First-principles data

ordered TaW0.5Mo1.5P in Fmm2 | DFT (PBEsol) | calculated E_gap 0.00 eV
Ta2VO6 in P42/mnm | r2SCAN+U | magnetic moment per atom 0.00 μB per atom